Computed values

## Lu2PN (P4/mmm, no. 123), constrained to the La2PN lattice
DFT-PBE results
calculated energy gap: 0.00 eV

## Nb2AsP (Imm2, no. 44), [100]–[010] shear strain: +1.8%
DFT-PBE results
calculated energy gap: 0.00 eV

## Cr2AlNbSe6 (R3)
DFT-PBEsol results
calculated energy gap: 0.00 eV

## wurtzite LiBr (P63mc)
GW (G0W0@PBE) results
calculated energy gap: 7.27 eV
observed: LiBr (NaCl structure, Fm-3m): band gap = 7.6 eV